Computed values

[PBEsol ΔSCF on r2SCAN+rVV10 geometries] bare (0001) surface of α-Al2O3, F atom (in F3S; bonded to S; F-S 1.56 Å; one of 2 alike) of reacted SF4 (split into F3S (on O) and F (on Al)), surface coverage 0.73 nm⁻² (remark: not checked against measurements; other products may be lower; less sure, as electrons probably drifted into a level that the hole pulls down): F 1s binding energy shift with respect to the mean F bonded to S in the free SF4 molecule (4 atoms) = -1.00 eV
[r2SCAN ΔSCF on r2SCAN+rVV10 geometries] bare NiSi (010) substrate (Pnma axes, b < a, c), F atom (bonded to Ta, and to Si of the surface) of intact adsorbed TaF5, surface coverage 0.89 nm⁻² (remark: not checked against measurements; the thin slab distorts; the surface is metastable, as it has a lower form; partly dissociated, with a bond stretched by over 18%; at best metastable, as a reacted form is lower): ΔEB(F 1s) + Φ(adsorbate-free surface), relative to the average over 5 F bonded to Ta in gaseous TaF5 = -2.27 eV, initial-state part of the F 1s shift (relative to F bonded to Ta in gaseous TaF5, a mean over 5 such atoms, after adding the adsorbate-free surface's work function) = 0.35 eV, final-state (screening) part of the F 1s shift (relative to F bonded to Ta in gaseous TaF5, a mean over 5 such atoms, after adding the adsorbate-free surface's work function) = -2.62 eV
[PBEsol ΔSCF on r2SCAN geometries] rutile TiO2 in P42/mnm, F on O's site next to a vacancy of O, charge +3, atom: F with 3 Ti at 2.07 to 2.17 Å and 3 O at 2.59 to 2.65 Å, part of the defect (remark: such values missed their lab check, which had only other elements): ΔEB(F 1s) relative to F_O (q = +1) = 0.10 eV
[PBEsol ΔSCF on r2SCAN+rVV10 geometries] clean W(110) surface, F atom (bonded to N; one of 3 alike) of intact adsorbed NF3, surface coverage 0.88 nm⁻² (remark: not checked against measurements; at best metastable, as a reacted form is lower): F 1s binding energy shift relative to F bonded to N in gas-phase NF3 (work function of the adsorbate-free surface added) = -3.89 eV
[HSE06 ΔSCF on r2SCAN+rVV10 geometries] clean m-HfO2(001), F atom (bonded to Xe) of intact adsorbed XeF2, surface coverage 0.95 nm⁻² (remark: not checked against measurements; the surface is metastable, as it has a lower form; at best metastable, as a reacted form is lower; less sure, as electrons probably drifted into a level that the hole pulls down): F 1s core-level shift (CLS) from the line of F bound to Xe in gas-phase XeF2 = -0.53 eV
[HSE06 ΔSCF on r2SCAN+rVV10 geometries] pristine β-Si3N4(0001), F atom (bonded to Si of the surface; one of 2 alike) of reacted XeF2 (split into Xe (on Si) and 2 × F (on Si)), surface coverage 0.67 nm⁻² (remark: not checked against measurements; the surface is metastable, as it has a lower form; other products may be lower): F 1s core-level shift (CLS) from the line of F bound to Xe in gas-phase XeF2 = 0.64 eV
[r2SCAN ΔSCF] C-type yttrium sesquioxide, fluorine incorporated on the oxygen sublattice neighboring calcium incorporated on the yttrium sublattice, charge 0, on the Y site with 6 O at 2.28 Å, atom: F with 3 Y at 2.33 to 2.46 Å, 1 Ca at 2.43 Å and 4 O at 2.86 to 2.99 Å, part of the defect (remark: such values missed their lab check, which had only other elements): ΔEB(F 1s) relative to F_O (q = +1) = -0.46 eV, F 1s initial-state CLS vs. F_O (q = +1) = -0.50 eV, F 1s XPS shift due to final-state effects (referenced to fluorine substituting for oxygen in the +1 charge state) = 0.04 eV
[r2SCAN ΔSCF on r2SCAN+rVV10 geometries] bare Al(111), F atom (in F3S, which has no bond to the surface; bonded to S; F-S 1.58 Å; one of 2 alike) of reacted SF6 (split into F3S (with no bond to the surface) and 3 × F (on Al)), coverage 0.91 per nm² (remark: not checked against measurements; other products may be lower; a charge-transfer final state, so the main line may lie higher): F 1s binding energy shift relative to F bonded to S in gas-phase SF6 (work function of the adsorbate-free surface added) = -4.33 eV, F 1s BE shift due to final-state effects, referenced to F bound to S in SF6 vapor (WF of the adsorbate-free surface added to the BE) = -3.79 eV
[PBEsol ΔSCF on r2SCAN+rVV10 geometries] adsorbate-free hexagonal La2O3(0001), F atom (bonded to 2 La of the surface) of reacted F2 (split into 2 × F (on La)), surface coverage 0.83 nm⁻² (remark: not checked against measurements; other products may be lower; a little less sure, as it converged slowly): F 1s core-electron binding energy shift (ΔCEBE) relative to F bound to F in an isolated F2 molecule = -8.54 eV
[HSE06 ΔSCF on r2SCAN+rVV10 geometries] α-cristobalite SiO2(101) with 2.4 OSiMe3 and 2.4 OH per nm², F atom (in a molecule with no bond to the surface; bonded to Cl) of intact adsorbed ClF3, coverage 0.61 per nm² (remark: not checked against measurements; one of several forms of this termination; at best metastable, as a reacted form is lower; less sure, as electrons probably drifted into a level that the hole pulls down; a charge-transfer final state, so the main line may lie higher): F 1s XPS peak shift on the binding-energy scale (zero at F bonded to Cl in gas-phase ClF3, with its heavy neighbor 1.61 Å away) = -2.53 eV
[PBEsol ΔSCF on r2SCAN+rVV10 geometries] bare (001) surface of C54-TiSi2, F atom (bonded to C; F-C 1.34 Å; one of 2 alike) of intact adsorbed hexafluoroacetylacetone (enol), surface coverage 0.64 nm⁻² (remark: not checked against measurements; the thin slab distorts; the surface is metastable, as it has a lower form): core-level F 1s binding-energy shift (relative to F bonded to C in gaseous Hhfac, a mean over 3 such atoms, after adding the adsorbate-free surface's work function) = -1.99 eV
[PBEsol ΔSCF on r2SCAN+rVV10 geometries] clean amorphous InGaZnO4, F atom (bonded to C; F-C 1.35 Å; one of 5 alike) of intact adsorbed hexafluorobutadiene, surface coverage 0.86 nm⁻² (remark: not checked against measurements; one small patch, and a learned potential made the glass; a bond of the surface opens): F 1s binding energy shift with respect to the mean F bonded to C in the free C4F6 molecule (5 atoms) = -2.10 eV